Calculated properties

Compound  Symmetry  System  Theory  Remark  Result
4H-SiC  P63mc  B on Si's site next to Mg on Si's site, 4H polytype, charge 0, spin 3/2, on the quasi-cubic site of Si and the quasi-cubic site of Si, about C1 symmetry, nucleus: C with 1 B at 1.67 Å, 2 Si at 1.88 to 1.89 Å and 1 Mg at 2.12 Å, with the most spin  PBEsol on HSE06 geometries  the ground state is unsure  isotropic ¹³C hyperfine coupling a 14.4 MHz; axial ¹³C hyperfine coupling b (A∥ = a + 2b) 13.2 MHz; net spin on the atom (in its Voronoi cell) 0.470 electrons
cubic C (carbon)  Fd-3m  Ge_C–C_i pair, charge -1, spin 1/2, about Cs symmetry, nucleus: C with 4 C at 1.38 to 1.55 Å, 1.38 Å from the atom with the most spin  HSE06  -  isotropic ¹³C hyperfine coupling a -24.0 MHz; axial ¹³C hyperfine coupling b (A∥ = a + 2b) -1.72 MHz; net spin on the atom (in its Voronoi cell) 0.003 electrons; net s spin on the atom (in its PAW sphere) -0.004 electrons; net p spin on the atom (in its PAW sphere) -0.015 electrons